When eta-Hf₃N₂ (space group R-3m, rhombohedral) is calculated with DFT (r2SCAN), the elongation of the equilibrium crystal habit is 1.11, the equilibrium morphology flatness is 1, the area fraction of the dominant facet family in the Wulff shape is 91 %, the average surface energy γ_avg of the Wulff particle is 1.889 J/m2, the formation energy E_f of 5 nm NPs is -1.402 eV/atom and the Wulff crystal sphericity is 0.83.